SrZnO2 [Pnma] (partner: Pt(111), face: (0 0 1)) was studied in r2SCAN, where its work of adhesion W<sub>ad</sub> on Pt(111) (r2SCAN) equals 1.25 J/m².